With r²SCAN + harmonic transition-state theory, we obtain for an N dangling bond (backed by two Si) near the interface of Si3N4 on the polar faces of Al0.25Ga0.75N (4.8 Å into the amorphous Si3N4 from interface 2, the N face, (000-1), of Al0.25Ga0.75N against Si3N4, total charge 0, reaction: N-H → bare N + H on a nearby anion) (remark: one path at one site in one model; only H's modes are counted; no tunnelling; not checked against measurements) a ratio of forward rate constants for H and D, kf(H)/kf(D), at 125 °C of 3.3, a ratio of forward rate constants for H and D, kf(H)/kf(D), at 400 °C of 2.2, a reverse H/D kinetic isotope effect at 125 °C of 3.7 and a reverse H/D kinetic isotope effect at 400 °C of 2.3. Calculations on a Si dangling bond with back-bonds to two Si and one Ge near the interface between the HfO₂/SiO₂ bilayer and Si₀.₇₅Ge₀.₂₅(001) pseudomorphic to Si (0.4 Å into the Si0.75Ge0.25 from interface 1, the upper (001) face of Si0.75Ge0.25 against SiO2, total charge 0, reaction: Si• + NH3 → Si-NH2 + H) with r²SCAN + harmonic transition-state theory (remark: one path at one site in one model; the bonds that change differ from those named; the released atom ends up bonded, not free; only H's modes are counted; no tunnelling; not checked against measurements) yield a ratio of forward rate constants for H and D, kf(H)/kf(D), at 125 °C of 8.3 and a ratio of forward rate constants for H and D, kf(H)/kf(D), at 400 °C of 3.3. Calculations on an ordinary Ga–O bond near the interface between the SiO₂ film and the polar surfaces of GaN (0.0 Å into the GaN from interface 1, the Ga face, (0001), of GaN against SiO2, total charge 0, reaction: Ga-O + H2 → Ga-H + H-O) with r²SCAN + harmonic transition-state theory (remark: one path at one site in one model; an end point may not be fully relaxed; only H's modes are counted; no tunnelling; not checked against measurements) yield a ratio of forward rate constants for H and D, kf(H)/kf(D), at 125 °C of 1.5, a ratio of forward rate constants for H and D, kf(H)/kf(D), at 400 °C of 1.7, a reverse H/D kinetic isotope effect at 125 °C of 2.7 and a reverse H/D kinetic isotope effect at 400 °C of 2.0. Calculations on a near-interface Si DB (back bonds to 2 Si + 1 O) in HfO₂/SiO₂/Si(001) model 2 (0.5 Å into the Si from interface 4, the lower (001) face of Si against SiO2, total charge -1, reaction: Si-H → H in one of that atom's back bonds) with r²SCAN + harmonic transition-state theory (remark: one path at one site in one model; a carrier stays in the bands, so the reacting atoms have another charge; only H's modes are counted; no tunnelling; the same calculation in HSE06 missed its lab check) yield a ratio of forward rate constants for H and D, kf(H)/kf(D), at 125 °C of 1.8 and a ratio of forward rate constants for H and D, kf(H)/kf(D), at 400 °C of 1.6.